Simulation summary

| Formula | Symmetry | System | Theory | Remark | Result |
|---|---|---|---|---|---|
| Mn<sub>2</sub>La | Fd-3m | - | SevenNet-l3i5 (machine-learned potential) | not the ground state | bulk modulus B<sub>0</sub> 97 GPa |
| UCo2Ge2 | I4/mmm | +1.6% biaxial strain in the (001) plane | DFT-r2SCAN | - | net magnetic moment μ 0.82 μB/atom |